Computed values

transition-state theory with Eckart tunneling on r2SCAN-D4//ωB97X-D3(BJ) run on gas-phase conversion of AlCl2F to AlCl3 via protonolysis by HCl with release of HF (remark: the same calculation in ωB97M-V missed its lab check on rates; overstated, as the saddle lies below the reactants) finished: log10 of the bimolecular rate constant in cm³/(molecule·s) at 100 °C (high-pressure limit) = -13.6, log10 of the bimolecular rate constant in cm³/(molecule·s) at 200 °C (high-pressure limit) = -12.7, log10 of the bimolecular rate constant in cm³/(molecule·s) at 300 °C (high-pressure limit) = -12.2, log10 of the bimolecular rate constant in cm³/(molecule·s) at 400 °C (high-pressure limit) = -11.9